DFT results

When an O atom (bonded to 2 Ga and 2 Zn; 2.82 Å from the defect) at an O vacancy holding one H (charge -1; as H on metal; the missing O was bonded to 1 In, 1 Ga and 1 Zn; nearest metals In at 2.0 Å, Zn at 2.0 Å, Ga at 2.0 Å, Ga at 3.0 Å and Zn at 3.7 Å) in a-InGaZnO₄ (low density, 4.75 g/cc) is calculated with HSE06 on r2SCAN geometries (remark: such values missed their lab check; a learned potential made the glass; it may ionize in a larger cell; metals trap two of the electrons, and in HSE06 such forms are almost never as stable as charge +1), the nuclear quadrupole coupling constant C_Q of ¹⁷O is -2.94 MHz.